First-principles data

We ran r2SCAN on a neutral Ce-on-Ga antisite (next to 5 Ga) in CePdGa6 [P4/mmm] (32-atom cell, from the pure elements) (remark: doubtful: it includes the strain energy of another functional's geometry) and found that its formation energy is 1.4 eV. When a neutral In-on-Ti antisite defect (next to 4 Sn and 8 Ti) in tetragonal In2SnTi5 [No. 139] (40-atom host supercell, chemical potentials taken from the elemental phases) is calculated with vdW-DF3-opt1 (remark: doubtful: it includes the strain energy of another functional's geometry), the formation energy is 0.2 eV. We ran r2SCAN on a neutral Mg vacancy in tetragonal BaBi2Mg2 [No. 139] (45-atom host supercell, chemical potentials taken from the elemental phases) (remark: doubtful) and found that its formation energy is 1.6 eV. We ran r2SCAN on neutral interstitial S in trigonal InS6Ti3 [No. 164] (30-atom host supercell, chemical potentials taken from the elemental phases) (remark: doubtful: it includes the strain energy of another functional's geometry) and found that its formation energy is -0.5 eV. When a neutral N interstitial in Hf3CrAl2C2 [P3m1] (32-atom cell, from the pure elements) is calculated with PET-OMat-S (machine-learned potential), the formation energy is -1.4 eV. We ran MACE-MPA-0 (machine-learned potential) on a neutral C interstitial defect in aluminum (27-atom host supercell, chemical potentials taken from the elemental phases) and found that its formation energy is 1.0 eV. We ran HSE06 on a neutral N interstitial defect in rhombohedral AlCTi2 [No. 166] (28-atom host supercell, chemical potentials taken from the elemental phases) (remark: doubtful: it includes the strain energy of another functional's geometry) and found that its formation energy is -0.9 eV. We ran r2SCAN on a neutral C interstitial defect in orthorhombic La2P4PtRh3 [No. 21] (30-atom host supercell, chemical potentials taken from the elemental phases) and found that its formation energy is 2.2 eV. When a neutral Se vacancy (site 7 of 8) in trigonal PtSe8SnTa2 [No. 156] (36-atom host supercell, chemical potentials taken from the elemental phases) is calculated with PET-OMat-S (machine-learned potential) (remark: doubtful: it includes the strain energy of another functional's geometry), the formation energy is 2.4 eV. We ran r2SCAN on a neutral Al vacancy in tetragonal AlGaIn2Sb4 [No. 115] (32-atom host supercell, chemical potentials taken from the elemental phases) (remark: doubtful) and found that its formation energy is 2.4 eV. We ran MS0 on a neutral H interstitial defect in rhombohedral MoS4Ta [No. 160] (24-atom host supercell, chemical potentials taken from the elemental phases) (remark: doubtful: it includes the strain energy of another functional's geometry) and found that its formation energy is -0.5 eV. We ran r2SCAN on a neutral Al vacancy (next to 1 N) in Al3N2As [P63mc] (48-atom cell, from the pure elements) and found that its formation energy is -1.3 eV. We ran r2SCAN on a neutral Hf vacancy (site 1 of 2) in monoclinic Hf2Se3 [No. 11] (supercell of 30 atoms, under selenium-rich conditions) and found that its formation energy is -1.8 eV. When a neutral Hg interstitial in Cd5Hg3S4Se4 [R3m] (48-atom cell, from the pure elements) is calculated with LDA (remark: doubtful: it includes the strain energy of another functional's geometry), the formation energy is 1.4 eV. When a neutral Rh vacancy in Mg2TiRh4In [P4/mmm] (32-atom cell, from the pure elements) is calculated with PET-MAD-S 1.6 (machine-learned potential), the formation energy is 1.8 eV. We ran HSE06 on a neutral La vacancy in rhombohedral AsLaSSr [No. 160] (28-atom host supercell, chemical potentials taken from the elemental phases) (remark: doubtful: it includes the strain energy of another functional's geometry) and found that its formation energy is 7.3 eV. We ran rev-vdW-DF2 on a neutral Nb vacancy (site 2 of 2) in trigonal MoNb2Se8W [No. 156] (36-atom host supercell, chemical potentials taken from the elemental phases) (remark: doubtful: it includes the strain energy of another functional's geometry) and found that its formation energy is 4.4 eV. When a neutral Se vacancy (site 2 of 9) in trigonal ordered PtS0.2Se1.8 [No. 156] (60-atom host supercell, chemical potentials taken from the elemental phases) is calculated with HSE06+D3(BJ) (remark: doubtful: it includes the strain energy of another functional's geometry), the formation energy is 2.6 eV. We ran r2SCAN on a neutral Ca-on-Sn antisite defect in rhombohedral CaN2Sn [No. 166] (28-atom host supercell, chemical potentials taken from the elemental phases) and found that its formation energy is 1.1 eV. When a neutral Mg vacancy (site 2 of 3) in SrMg5 [P4/mmm] (54-atom cell, Mg-rich) is calculated with PET-MAD-S 1.6 (machine-learned potential), the formation energy is 0.8 eV. When a neutral Ba vacancy (site 2 of 2) in trigonal barium bromide [No. 157] (supercell of 27 atoms, under bromine-rich conditions) is calculated with r2SCAN, the formation energy is 1.4 eV. We ran r2SCAN on a neutral Al vacancy (next to 2 Cu and 6 Ru) in NbRu4CuAl4 [Amm2] (40-atom cell, from the pure elements) and found that its formation energy is 3.3 eV. When a neutral Fr vacancy in FrSbO3 [P-1] (30-atom cell, from the pure elements) is calculated with r2SCAN+D3(BJ)-ATM (remark: doubtful: it relaxed to a cell whose proportions differ from the given one's by over 8%), the formation energy is 4.9 eV. When a neutral Sb vacancy (site 4 of 4) in Sb4Te2Se [C2/m] (42-atom cell, from the pure elements) is calculated with r2SCAN+D4 (remark: doubtful: it includes the strain energy of another functional's geometry), the formation energy is 1.4 eV.